Calculated properties

## (100)-oriented MgZnO2 surface (space group #40), 4.9 Å film
DFT-PBE results
surface energy γ: 1.3 J m-2

## Si3Ge9N16 (space group #1), Al-for-Ge substitution (Al_Ge) (site 2 of 9), 1 in 9
DFT-PBE results
unit cell dimension a: 5.896 angstrom
unit-cell parameter b: 8.186 angstrom
lattice constant c: 8.184 angstrom
⟨d⟩ from the doped site to its 4 NNs: 1.860 angstrom
relative change in volume per atom: 0.243 %